Calculations on tetragonal ZnHf in P4/nmm, no. 129 with LDA (remark: doubtful: it includes the strain energy of another functional's geometry) yield a heat of formation of -0.14 eV per atom.